compound & symmetry & case & theory & result \\
\hline
In3AlP3As & Cm & - & DFT-r2SCAN & minimum first-shell coordination distance d$_{min}$ of Al 2.377 Å; d$_{max}$ from Al to its first coordination shell 2.459 Å \\
HfLaSbO$_6$ & P312, trigonal & +1% biaxial strain in the (11-20) plane, other dimensions held & DFT-r2SCAN & optical transition energy (median) 9.272 eV; total energy per atom referenced to zero strain 2.316 meV per atom; direction-averaged in-plane stress σ$_{ip}$ (positive for tension) 2.925 GPa \\
HgCd$_5$Se$_3$Te$_3$ & P3m1, trigonal & - & SevenNet-l3i5 (machine-learned potential) & softest optical mode frequency at q = 0 (negative if unstable) 16.97 cm^-1 \\
Pb$_7$S$_5$Se$_2$ & C2/m, monoclinic & +1.5% biaxial strain in the (001) plane & DFT-PBEsol & total energy per atom referenced to zero strain 3.458 meV per atom; direction-averaged in-plane stress σ$_{ip}$ (positive for tension) 1.374 GPa \\
Zr$_3$Ca$_4$O$_{10}$ & I4/mmm, tetragonal & - & SevenNet-0 (machine-learned potential) & formation energy from the elements -3.1 eV per atom \\
Ba2SrRu3O9 & R-3m & - & DFT-PBEsol & average DOS within approximately ±0.4 eV of the Fermi level 0.588 states/eV per atom \\
Mn$_3$CrV$_2$ & R$\bar{3}$m, rhombohedral & - & DFT-r2SCAN & softest optical mode frequency at q = 0 (negative if unstable) 166.2 cm^-1 \\
Ti6RuCu & I4/mmm & - & DFT-r2SCAN & ρ 5.965 g/cm³; average nearest-neighbor distance 2.698 Å; cell length a 4.270 Å; unit cell dimension c 13.80 Å; average distance from the Ru site to its 8 nearest neighbors 2.651 Å \\